Simulation summary

Crystal & Space group & System & Method & Remark & E_form [eV per atom] \\
\hline
trigonal BiGaKH & #156 & - & DFT-PBEsol & - & -0.3 \\
RbPdF6 & R-3m & - & DFT (LDA) & doubtful: it includes the strain energy of another functional's geometry & -1.8 \\
cubic AlPtCuTi & #216 & - & hybrid DFT (HSE06) & - & -0.8 \\
orthorhombic Al6Cr6Mn & #71 & - & DFT (r2SCAN) & doubtful & 0.1 \\
MgBe3Se4 & P-43m & - & mBEEF & - & -1.0 \\
monoclinic WNbTe5 & #11 & - & hybrid DFT (HSE06) & doubtful: it includes the strain energy of another functional's geometry & -0.3 \\
Hg2Zn4SeTe5 & P3m1 & - & PET-OMat-S (machine-learned potential) & - & -0.4 \\
Li7Ga & P-1 & - & DFT-PBEsol & - & -0.1 \\
FeCoIn & I4mm & - & SevenNet-0 (machine-learned potential) & doubtful: it relaxed to a cell whose proportions differ from the given one's by over 8% & 0.1 \\
orthorhombic WHf3 & #71 & - & DFT (r2SCAN) & - & 0.1 \\
trigonal CaBa2Se3 & #164 & - & hybrid DFT (HSE06) & - & -2.2 \\
orthorhombic In2NiIr2Ti3Si & #40 & - & SevenNet-0 (machine-learned potential) & - & -0.6 \\
trigonal NbSeS & #164 & P-3m1 order with 38% unlike pairs & MS0 & doubtful: it includes the strain energy of another functional's geometry & -0.9 \\
TaMoCr2C2 & Pm & - & rMS-RPBEl & - & -0.1 \\
rhombohedral SnCrCs4Br12 & #166 & - & DFT-PBEsol & - & -1.4 \\
Zr3Pt2NiGe3 & P3m1 & - & r2SCAN-L & - & -0.9 \\
hexagonal SnRh2Ba & #194 & - & DFT-PBEsol & - & -0.4 \\
rhombohedral ZrSrPI & #160 & - & hybrid DFT (HSE06) & doubtful: it includes the strain energy of another functional's geometry & -1.1 \\
hexagonal Al3MnNiPtZr3 & #174 & - & MS2 & doubtful: it includes the strain energy of another functional's geometry & -0.7 \\
monoclinic Ni3ZrSi2 & #12 & - & hybrid DFT (HSE06) & - & -0.8 \\
monoclinic TiSn3TeSe7 & #8 & - & rev-vdW-DF2 & - & -0.5 \\
orthorhombic Bi4Au2Ba & #65 & - & r2SCAN+D3(BJ) & - & -0.3 \\
tetragonal RhCaAs & #131 & - & DFT (LDA) & doubtful: it includes the strain energy of another functional's geometry & -0.2 \\
rhombohedral Zn3Mg2S4Te & #160 & - & PET-OMAD-S (machine-learned potential) & - & -0.9 \\
tetragonal Zn2PdAgTi8 & #139 & - & DFT (r2SCAN) & - & -0.2 \\
Zr4Ti4ZnAg3 & I4mm & - & rVV10 & - & -0.1 \\
monoclinic SiSeS & #10 & - & DFT-PBEsol & - & -0.3 \\
tetragonal HfCo2Si2 & #139 & - & r2SCAN+rVV10 & doubtful: it includes the strain energy of another functional's geometry & -0.7 \\
Sn3V3C4Ge2 & Pmm2 & - & DFT (r2SCAN) & - & 0.4 \\
trigonal Zn7CdS8 & #156 & - & MACE-MPA-0 (machine-learned potential) & - & -0.8 \\
ScInSe2 & P-3m1 & - & SCAN & - & -1.3 \\
hexagonal Sc2TlRbTe4 & #187 & - & DFT (r2SCAN) & - & -1.3 \\